With r²SCAN+rVV10, we obtain for the etch step (*O)3Si(OSi(CH3)3) + HF(g) + HF(g) → (*O)2SiF(OSi(CH3)3) + *OH + HF(g) (HF breaking the Si-O back bond, with a second HF as the proton's relay) on noncrystalline SiO2 with a mixed termination of Me3SiO (2.1 per nm²) and OH (2.1 per nm²) (at the Si that starts bonded to O at 1.60, O at 1.60, O at 1.66 and O at 1.66 Å, whose 1.66 Å bond breaks, 1.45 nm² cell) (remark: one patch of a glass that a learned potential made; one site of one small amorphous model; the reference surface relaxed to a lower form; charges from the smooth valence density) a Bader charge of the reacting Si atom at the transition state of 3.25 e and a Bader charge of the reacting O atom at the transition state of -1.57 e.
With rev-vdW-DF2, we obtain for atomic Si adsorbed on Si-terminated tetragonal WSi2(112) precovered with 4.8 Cl per nm² (1.24 nm² cell) a nearest-neighbour distance from adsorbate Si to surface Si of 2.41 Å and a shortest interfacial Si–W bond, adsorbate Si to surface W of 3.01 Å.
Calculations on an In atom (bonded to 5 O; 2.89 Å from the defect) at interstitial H (charge +1; as a hydroxyl; nearest metals In at 2.6 Å, In at 2.7 Å, In at 2.7 Å, In at 2.9 Å and In at 2.9 Å) in amorphous In2O3 with LAK on r²SCAN geometries (remark: such values missed their lab check, which had only other elements; a learned potential made the glass) yield an indium-115 quadrupolar coupling C_Q of 104 MHz.
Calculations on an As_O center in baddeleyite (zirconium oxide) (on the O site with 4 Zr neighbours at a mean 2.21 Å, net spin 0 μB at charge +3 and 1 μB at charge +2, in a metastable form at charge +2) with HISS (remark: it has rearranged away from the named sites; one charge is never the lowest (negative U); the host also self-traps holes; such values missed their lab check) yield a free-to-bound emission linewidth at 0 K (hole capture in charge state +2) of 0.55 eV.
Calculations on Si–N bond cleavage in Si(NH2)(OH)2-NH2 (a silicon nitride cluster model) by OH⁻ with N(CH3)4⁺ in aqueous solution (3 further explicit waters, etchant at 1 mol/L, its parts already together, associative path) with PBE0-D3(BJ)/SMD//B3LYP-D4 (remark: this method missed its lab check) yield a ΔG of the reactant complex vs. separated reactants (25 °C) of -10.8 kJ mol⁻¹, a free energy of TS1 (Si–O formation with H transfer) relative to the isolated reactants at 25 °C of 51.0 kJ mol⁻¹, a G_rel of the 1st intermediate (adduct, T = 25 °C, referenced to separated reactants) of 20.2 kJ mol⁻¹, a relative free energy of the second transition structure (H transfer) at 25 °C, with the sum of the isolated reactants set to zero of 33.4 kJ mol⁻¹, a G(INT2, adduct) − G(separated reactants) at 25 °C of 5.4 kJ mol⁻¹ and a Gibbs free energy of the third intermediate (adduct) relative to the separated reactants at 25 °C of 5.4 kJ mol⁻¹.
Calculations on a B atom (bonded to 3 F, and to O of the surface) of intact adsorbed BF3 on hydroxylated monoclinic HfO2(001), with 7.6 bridging OH per nm² (coverage 0.95 per nm²) with HSE06 ΔSCF on r²SCAN+rVV10 geometries (remark: its lab check passed, but had no case like this) yield a B 1s core-level binding energy (CLBE, from the surface's pre-adsorption vacuum level, aligned to one measured peak) of 199.20 eV.
With r²SCAN+rVV10 on r²SCAN geometries, we obtain for (10-10) cleavage of silicon carbide (SiC) (P63mc) (6H polytype, a cut that shares one atomic plane's atoms between the two sides, with Si and C outermost on both sides) (remark: not checked against measurements; may depend on the slab's thickness) a relaxed work of separation W_sep in the 1×1 surface cell (both surfaces combined) of 7.28 J m⁻².
With r²SCAN+rVV10//rev-vdW-DF2, we obtain for the reaction Ir(C2H4)2(acac)* → Ir(C2H4)2* + acac* on Ir(111) precovered with 5.0 C2H5 per nm² (1.61 nm² cell, acac: acetylacetonate) (remark: the same calculation in rev-vdW-DF2 missed its lab check on clean surfaces' barriers; the barrier may be too high, as the path starts above the reactants' lowest state; DFT didn't follow the whole path; it binds differently on the clean surface) a difference in gas-referenced transition-state energy between the covered and clean surfaces (covered − clean) of 4.24 eV.
With HSE06 band edges on the r²SCAN+rVV10 line-up, we obtain for the W/o-ZrO2/W stack in short circuit ((001)-oriented Pca2_1 film, (110)-oriented metal) (8 cation planes thick, bcc W strained to fit the film, abrupt single-domain model, polarization counted from cubic fluorite, with 1/2 O added for each outermost cation at its top interface, polarized away from the top interface) (remark: this method missed its lab check) a Φn (P pointing away from the interface) of 1.93 eV, an n-type SBH (polarization into the interface) of 2.33 eV, a depth of the valence-band maximum below the electrode Fermi level (P away from the interface) of 3.62 eV and a hole barrier height for polarization directed toward the interface of 3.22 eV.
Calculations on diffusion of the interstitial O along the coincidence interface of tetragonal WSi2(110) with Si-terminated 3C-SiC(111) (matched at 4:9 surface cells, rotated by 0.2°, SiC strained by -1.7% and -2.5%) with GGA-PBEsol (remark: the same calculation in r2SCAN missed its lab check; an idealized interface) yield an E_segr vs the same defect in bulk WSi2 (<0 = bound) of -4.14 eV.
Calculations on a two-layer slab of CdI2-type ZnI2 stacked parallel as AbC BcA (sites lettered from the bottom, anions in capitals) with rev-vdW-DF2 (remark: not checked against measurements) yield a rigid-layer shear mode frequency of 11.5 cm^-1 and a layer-breathing mode (LBM) frequency for rigid layers of 23.9 cm^-1.
With r²SCAN+rVV10//rev-vdW-DF2, we obtain for the reaction CH3OH* → CH3O* + H* on Ru(10-15) precovered with 2.2 TMM per nm² (1.35 nm² cell, tmm: trimethylenemethane) (remark: the same calculation in rev-vdW-DF2 missed its lab check on clean surfaces' barriers; the layer has a lower arrangement that the search missed; counts from the reactant's rearranged layer; the top may be too high, as its layer is in a higher form than the reactant's; the search may have missed a lower arrangement of the layer) a difference in gas-referenced transition-state energy between the covered and clean surfaces (covered − clean) of 0.36 eV.
Calculations on a Zn atom (bonded to 5 O; to 4 O without the defect; 2.39 Å from the defect) at interstitial H (charge +1; as a hydroxyl; nearest metals Zn at 2.4 Å, In at 2.5 Å, Zn at 2.5 Å, Ga at 2.6 Å and Zn at 2.7 Å) in In-Ga-Zn oxide (amorphous, 3:2:1 metal atomic ratio) with r²SCAN (remark: not checked against measurements; a learned potential made the glass; without the cell's charged background, about 0.2 eV higher per unit of positive charge; with the core hole its sign may differ) yield a Zn 1s binding energy shift in the initial-state approximation, relative to the Zn mean in the pristine film of 0.41 eV and an initial-state chemical shift of the Zn 1s XPS binding energy from the same atom's defect-free value of 0.24 eV.
With CCSD(T)//ωB97X-D3(BJ), we obtain for the gas-phase dissociation BMe3(thf) → BMe3 + THF (thf: tetrahydrofuran) (remark: not checked against measurements) a ΔE_diss(0 K) of 0.35 eV.
With r²SCAN, we obtain for O diffusion along the Σ13 (510)[001] symmetric tilt grain boundary in fcc Cu (remark: this method missed its lab check) an activation enthalpy of diffusion in the [001] direction, including any defect formation enthalpy of 0.38 eV, an activation enthalpy of diffusion in the [1-50] direction, including any defect formation enthalpy of 1.48 eV, a change in diffusion activation energy from bulk to boundary (direction of lowest activation energy) of -0.21 eV and a difference between grain-boundary and bulk activation energies plus segregation energy (lowest-barrier direction) of -1.56 eV.
With rev-vdW-DF2//r²SCAN+rVV10, we obtain for the reaction Hf(PEt3)* + PEt3(g) → Hf(PEt3)2* at a top Hf atom (originally bonded to 6 F; already out on the surface, 6.3 Å from its lattice site) on fluorinated monoclinic HfO2(-111), with 18.3 F per nm² (in a rebuilt form of the surface, 1.31 nm² cell) (remark: not checked against measurements; crowded by its periodic images; the surface has many rebuilt forms, and lower ones may exist; the surface is metastable, as it has a lower form) a reaction energy of the ligand's uptake of -1.42 eV.
Calculations on anatase-phase TiO2 (space group I41/amd) with 3.12% of the Ti atoms replaced by Ta (9.1×10²⁰ cm⁻³) (periodic array of neutral dopants, at the undoped r2SCAN lattice, no spin-orbit coupling) with TASK on r²SCAN geometries (remark: not checked against measurements) yield an rms electron–defect scattering matrix element of the dopant multiplied by supercell volume Ω, for q = 0.66 Å⁻¹ at 0.12 eV from the conduction band edge of 6 eV Å³.
Calculations on the second intermediate in the aqueous cleavage of the Ga-P bond of Ga(OH)2(H2O)-PH2 (a cluster model of GaP) by H3PO4 (1 further explicit water, etchant at 1 mol/L, a path on which the metal first binds the new group; at this point: with the bond whole and a new group other than water on the metal) with B3LYP-D4/C-PCM yield an interatomic distance r(Ga-P) for the bond to the departing group of 2.419 Å.
Calculations on an O atom (bonded to 3 In and 1 Zn; to 4 In and 1 Zn without the defect; 3.64 Å from the defect) at interstitial H (charge -1; as a hydroxyl; nearest metals Zn at 2.3 Å, Zn at 2.4 Å, In at 3.0 Å, Ga at 3.0 Å and In at 3.0 Å) in amorphous InGaZnO4 cooled from the melt at 270 K/ps with LAK on r²SCAN geometries (remark: such values missed their lab check; a learned potential made the glass; metals trap two of the electrons, and in HSE06 such forms are almost never as stable as charge +1) yield a nuclear quadrupole coupling constant C_Q of ¹⁷O of 3.90 MHz.
With r²SCAN, we obtain for an O atom (neighbours Ga at 1.87 Å (which has 4 O), In at 2.19 Å (5 O), In at 2.26 Å (3 O), In at 2.29 Å (6 O); 2.47 Å from the defect) at an O vacancy with one H 2.7 Å away (charge -1; as H on metal; the missing O was bonded to 2 In and 1 Ga; the metals nearest to the vacant site are In at 1.5 Å, Ga at 1.7 Å, In at 2.9 Å, Zn at 3.2 Å and In at 3.3 Å) in In-Ga-Zn oxide (amorphous, 3:1:1 metal atomic ratio) (remark: such values missed their lab check; a learned potential made the glass; metals trap two of the electrons, and in HSE06 such forms are almost never as stable as charge +1; includes a lasting rearrangement of the glass) a nuclear quadrupole coupling constant C_Q of ¹⁷O of 2.60 MHz and an electric field gradient asymmetry parameter of 0.37.
With PBE0-D3(BJ)/SMD//B3LYP-D4, we obtain for the aqueous reaction Si(NHSiH3)2(OH)-NHSiH3 + OH⁻ (Si–N scission, SiN_x cluster model) (3 further explicit waters, etchant at 1 mol/L, associative path) (remark: this method missed its lab check; ωB97M-V's Si-N barriers are far below those from measured etch rates) a decadic logarithm of the Eyring–Polanyi rate per bond in s⁻¹ at 25 °C with etchant at 1 mol dm⁻³ of 1.6.
With r²SCAN+rVV10, we obtain for Be and Ge co-doped wurtzite GaN (16.7% and 16.7% of cation sites, respectively) (stress-free, one quasi-random Ga32Be8Ge8N48 cell) (remark: this method missed its lab check) an ε∞ (E ⊥ c) of 5.31 and an extraordinary component of the high-frequency dielectric tensor, E ∥ c of 5.50.
Calculations on PH3 adsorbed on AlN(0001) with OH on 3/4 of the top Al atoms and H2O on the remaining 1/4 (coverage 1.00 per nm², intact) with r²SCAN+rVV10 (remark: not checked against measurements; the slab has an unscreened polarization field; the surface is metastable, as it has a lower form) yield an adsorption energy (negative if bound) of -0.24 eV.
Calculations on the saddle point for the gas-phase WOClI3 + HI → WOI4 + HCl protonolysis reaction (singlet path) with ωB97X-D3(BJ) yield a length of the forming H–Cl bond of 1.85 Å and a Mayer's bond order for the nascent hydrogen-chlorine bond of 0.20.
Calculations on a random distribution of interstitial carbon in nickel monosilicide (NiSi) (Pnma) (3.1 per 100 lattice sites, begun on the site that a DFT search chose) with LDA on PBEsol geometries (remark: the interstitials may not be on their most stable site) yield an energy shift per interstitial if initialised instead on the learned-potential site of 0.14 eV.
With r²SCAN+rVV10, we obtain for the reaction N-H* + SiH3(NiPr2) → N-SiH3* + HNiPr2 (first ligand exchange) on TiN(111) where the next N layer is entirely NH (0.93 nm² cell) a new Si-N bond length in the product of 1.70 Å.
With PBEsol ΔSCF on r²SCAN+rVV10 geometries, we obtain for a C atom (bonded to 2 H, N and C) of intact adsorbed HNEtMe on bare Mo(110) (coverage 0.89 per nm²) (remark: its lab check passed, but had no case like this) an EB(C 1s) (EF = 0, calibrated to one experimental line) of 285.96 eV.
Calculations on outward diffusion of F at the Sc-terminated ScSi(010) surface (axes c < a < b, the most weakly bound atom of an adsorbed layer of 5.2 F atoms/nm² (3 per cell), with the others left on the surface, from its most stable site 2.15 to 4.3 Å deep to that up to 2.15 Å deep) with r²SCAN+rVV10 on rescaled rev-vdW-DF2 geometries (remark: not checked against measurements; not the effective barrier, as the route passes a lower minimum that would trap the atom) yield an ETS − EIS without zero-point energy of 1.99 eV.
Calculations on a Ga atom (bonded to 4 O at 1.80 to 1.92 Å) in amorphous Ga-Zn oxide (Ga:Zn = 1:2) (defect-free, quenched sample 3) with HSE06 on r²SCAN geometries (remark: such values missed their lab check; a learned potential made the glass) yield a ⁷¹Ga quadrupole coupling C_Q (eQV_zz/h) of 19.4 MHz.
With r²SCAN+rVV10, we obtain for a short-circuited TiN(111)/Hf0.5Zr0.5O2(001)/TiN(111) capacitor with a polar Pca2_1 film and Ti-terminated electrodes (8 cation planes thick, ordered alloy, rock-salt TiN strained to fit the film, abrupt single-domain model, polarization counted from cubic fluorite, with Zr in place of all the outermost cations at its top interface, polarized away from the top interface, at the interface that the polarization points toward) (remark: not checked against measurements; the film became distorted at an interface; the film reconstructed here) a Zr(film)–Ti(electrode) contacts per unit interface area of 12.6 per nm², a minimum distance between Zr in the film and Ti in the electrode of 2.87 Å and an average Zr(film)–Ti(electrode) bond length of 3.30 Å.
With PBEsol ΔSCF on r²SCAN geometries, we obtain for a Ti atom (bonded to 5 N at 2.06 to 2.14 Å and 1 O at 2.10 Å; bonded to the added O; 2.3 Å into the electrode from the electrode's outer plane) at interstitial O (0.3 Å into the electrode from the electrode's outer plane) in a stack of m-HfO2(010) with TiN(001) top and bottom electrodes and 7.5 additional O atoms per nm² (remark: atoms' shifts narrowly missed their lab check; one small model of the interface; includes a wider rearrangement of the stack; atoms move off their sites) a Ti 2p3/2 core-electron binding energy (CEBE) from the Fermi level, with one-line calibration to experiment of 455.85 eV, a Ti 2p XPS peak shift on the binding-energy scale, measured from the mean position inside the defect-free electrode of 0.28 eV, an initial-state component of the Ti 2p binding-energy shift, referenced to the average peak position inside the electrode in the defect-free structure of 0.28 eV and a final-state (FS) part of the titanium 2p photoemission shift from the average line inside the electrode before the defect is introduced of 0.00 eV.
Calculations on an O atom (bonded to 2 In and 1 Zn; to 3 In and 1 Zn without the defect; 1.62 Å from the defect) at interstitial H (charge +1; as a hydroxyl; nearest metals In at 2.5 Å, In at 2.6 Å, Zn at 2.6 Å, In at 2.7 Å and Zn at 2.7 Å) in amorphous In-Ga-Zn oxide (In:Ga:Zn = 5:1:3) with r²SCAN (remark: not checked against measurements; a learned potential made the glass; without the cell's charged background, about 0.2 eV higher per unit of positive charge; with the core hole its sign may differ) yield an O 1s binding energy shift in the initial-state approximation, relative to the O mean in the pristine film of -0.19 eV and an initial-state chemical shift of the O 1s XPS binding energy from the same atom's defect-free value of 0.19 eV.